According to Eliashberg theory (on r2SCAN's linear response, with PBEsol's spin-orbit correction), Ti₃Ru₂OsP₃ [Amm2] (spin-orbit: if heavy) has a r2SCAN superconducting coherence length in the clean limit, including any spin-orbit correction of 5 nm, a relative spread of the superconducting gap over the Fermi surface (r2SCAN, with any SOC correction) of 25 % and a λ⟨ω²⟩ (r2SCAN, with any SOC correction) of 569 meV². At the r2SCAN+rVV10 level, BiTaSe2 [P-6m2] shows a K0 of 80 GPa.